BaSr2CaTe4 (P2/m) by r2SCAN+SOC -> volume 38 Å^3/atom
Sr4NiPtCu2P4 (Imm2) by r²SCAN -> lattice parameter along the a axis 4.034 Å, lattice constant b 17.68 Å, lattice parameter c 6.990 Å, crystal density 5.695 g cm⁻³, mean nearest-neighbor separation 2.585 Å, shortest P–X distance (X in the first shell) 2.212 Å